| Compound | Case | Theory | Remark | Quadrupole coupling C_Q of ¹⁷O [MHz] | Field-gradient asymmetry η |
|---|---|---|---|---|---|
| a-InGaZnO (In:Ga:Zn = 1:3:2) | O atom (bonded to 1 Ga and 2 Zn at 1.81 to 1.99 Å), undefected host, quenched structure no. 3 | r2SCAN meta-GGA | such values missed their lab check; a learned potential made the glass | 6.31 | 0.31 |
| amorphous InGaZnO4 | O atom (bonded to 3 In; to 3 In and 1 Ga without the defect; 3.06 Å from the defect) at an O vacancy (charge +2; the missing O was bonded to 1 In, 1 Ga and 1 Zn; nearest metals Ga at 2.3 Å, In at 2.5 Å, Zn at 2.7 Å, Ga at 2.7 Å and Ga at 3.2 Å) | r2SCAN meta-GGA | such values missed their lab check; a learned potential made the glass | 3.63 | 0.16 |
| a-InGaZnO (In:Ga:Zn = 3:2:1) | O atom (bonded to 1 In, 1 Ga and 1 Zn at 1.81 to 2.38 Å), undefected host, quenched structure no. 2 | r2SCAN meta-GGA | such values missed their lab check; a learned potential made the glass | -3.65 | 0.79 |
| a-InGaZnO (In:Ga:Zn = 2:1:1) | O atom (neighbours Zn at 1.89 Å (which has 5 O), Zn at 2.06 Å (5 O), In at 2.14 Å (5 O), In at 2.47 Å (5 O); 2.85 Å from the defect) at interstitial H (charge -1; as H on metal; nearest metals In at 1.8 Å, In at 1.9 Å, Ga at 2.8 Å, In at 3.4 Å and Ga at 3.5 Å) | HSE06 on r2SCAN geometries | such values missed their lab check; a learned potential made the glass; usually not the lowest form at this charge | 2.26 | 0.45 |